Calculated properties

The reaction Si-O + H2 → Si-H + H-O of one molecule with one Si-O bond in a-Hf2Si2O5N2 (at one 1.59 Å bond picked as typical, with the attacked Si bonded to 2 O and 2 N, and the leaving O to 1 Si and 1 Hf at an angle of 171° to the bond) was studied in r²SCAN on r²SCAN+rVV10 geometries (remark: barely checked against measurements; a learned potential made the glass; other bonds change too; probably about 0.2 eV too low, to judge by coupled cluster on molecules; the search is unsure in glasses with a metal; the attacked bond doesn't fully break), where its ΔE‡ (relative to the separated gas molecule and glass) equals 2.52 eV and its barrier to reaction from the molecule's energetically most favourable state beside the bond equals 2.69 eV.
Nb-doped rutile GeO2 (P42/mnm) with 6.25% of the Ge sites substituted (2.2×10²¹ cm⁻³) (neutral dopants in a periodic supercell, undoped r2SCAN lattice parameters, without SOC) was studied in DFT (r2SCAN) (remark: not checked against measurements), where its calculated mean energy of the majority-spin Nb d level in the gap relative to the VBM equals 2.47 eV, its calculated lower edge of the majority-spin in-gap Nb d band relative to the VBM equals 2.36 eV, its calculated maximum energy of the majority-spin Nb d-derived gap states above the VBM equals 2.55 eV, its filling of the majority-spin Nb d level in the gap equals 100 % and its localization on Nb of the majority-spin Nb d level in the gap equals 79 %.
gaseous Hf(OMe)3 (name: trimethoxohafnium) was studied in binary-encounter-Bethe (BEB) theory on G0W0 levels//ωB97X-D3(BJ) (remark: not checked against measurements), where its total electron-impact ionization cross section Q_ion(50 eV) equals 18.7 Å², its total electron-impact ionization cross section Q_ion(70 eV) equals 20.0 Å², its total electron-impact ionization cross section Q_ion(100 eV) equals 19.6 Å², its total electron-impact ionization cross section Q_ion(200 eV) equals 15.9 Å², its total electron-impact ionization cross section Q_ion(500 eV) equals 9.51 Å² and its total electron-impact ionization cross section Q_ion(1000 eV) equals 5.81 Å².
the gas-phase oxidative addition Ru(CH3)Cp(CO) + CH4 → RuH(CH3)2Cp(CO) was studied in ωB97M-V//ωB97X-D3(BJ) (remark: this method missed its lab check on activation energies; one step's saddle wasn't found in DFT), where its enthalpy of the singlet transition state for step 2 of 2 relative to the separated reactants at 298 K equals 12.6 kJ mol⁻¹.